{"formula": "LiErSe2", "sg": "R-3m", "xc": "r²SCAN", "remark": "4f moments left out", "net moment [μB/atom]": 0.0}
{"formula": "tetragonal BiSn4PTe4", "sg": "I4", "xc": "r²SCAN", "net moment [μB/atom]": 0.0}
{"formula": "monoclinic Ba2C3", "sg": "C2/m", "xc": "r2SCAN+rVV10", "net moment [μB/atom]": 0.0}
{"formula": "orthorhombic LiMgMn2GeAs", "sg": "Pmma", "xc": "r²SCAN", "net moment [μB/atom]": 0.0}
{"formula": "orthorhombic MnFeO3", "sg": "Ibca", "xc": "r2SCAN+U", "remark": "the magnetic order is undecided", "net moment [μB/atom]": 0.0}
{"formula": "trigonal Lu2Cu6ScIn3O12", "sg": "P-31m", "xc": "r2SCAN+U", "net moment [μB/atom]": 0.0}
{"formula": "cubic Mg3FeO4", "sg": "Pm-3m", "xc": "r2SCAN+U", "net moment [μB/atom]": 0.0}
{"formula": "rhombohedral yttrium sesquioxide", "sg": "R-3c", "xc": "HSE06", "net moment [μB/atom]": 0.0}
{"formula": "monoclinic InGe2P", "sg": "Cm", "xc": "r2SCAN+rVV10", "net moment [μB/atom]": 0.0}
{"formula": "hexagonal MgTi2WN4", "sg": "P6_3/mmc", "xc": "PBEsol", "net moment [μB/atom]": 0.0}
{"formula": "monoclinic CsCuO(O2)", "sg": "P2_1/c", "xc": "r2SCAN+U", "net moment [μB/atom]": 0.0}
{"formula": "orthorhombic CoSbTe", "sg": "Pca2_1", "xc": "r²SCAN", "net moment [μB/atom]": 0.0}
{"formula": "rhombohedral Ca2Hg9Zn8", "sg": "R-3m", "xc": "r²SCAN", "net moment [μB/atom]": 0.0}
{"formula": "tetragonal Cs2In3", "sg": "I4/mmm", "xc": "r²SCAN", "net moment [μB/atom]": 0.0}
{"formula": "tetragonal W2CuGaAl4", "sg": "P-4m2", "xc": "r²SCAN", "net moment [μB/atom]": 0.0}
{"formula": "HgSbO3", "sg": "C2/m", "xc": "HSE06", "net moment [μB/atom]": 0.0}
{"formula": "rhombohedral TlAgBi2Se4", "sg": "R-3m", "xc": "r2SCAN+rVV10", "net moment [μB/atom]": 0.0}
{"formula": "orthorhombic SrPtH4", "sg": "Immm", "xc": "r2SCAN+rVV10", "net moment [μB/atom]": 0.0}
{"formula": "Pt2HfS6", "sg": "P3m1", "xc": "r2SCAN+rVV10", "net moment [μB/atom]": 0.0}
{"formula": "orthorhombic Sr18NiTi8O36", "sg": "Fmmm", "xc": "r²SCAN", "net moment [μB/atom]": 0.0}
{"formula": "trigonal LaAlN2", "sg": "P3_121", "xc": "HSEsol", "net moment [μB/atom]": 0.0}
{"formula": "rhombohedral In6MoO12", "sg": "R-3", "xc": "r²SCAN", "net moment [μB/atom]": 0.0}
{"formula": "triclinic V2Si2O7", "sg": "P-1", "xc": "r2SCAN+U", "net moment [μB/atom]": 0.0}
{"formula": "orthorhombic ZnNi3O5", "sg": "Pbcm", "xc": "r2SCAN+U", "remark": "the magnetic order is undecided", "net moment [μB/atom]": 0.4}